Computed values

PBE run on ordered Al0.5Ga0.5P0.5As0.5 [C2] (remark: doubtful: it includes the strain energy of another functional's geometry) finished: formation energy from the elements = -0.45 eV/atom